Calculated properties

ZrTaW2Si8 [C222, No. 21] was studied in DFT-PBE (remark: doubtful: it includes the strain energy of another functional's geometry), where its excess enthalpy over a mechanical mixture of F222 ZrWSi4 and F222 TaWSi4 equals 0.051 meV/atom.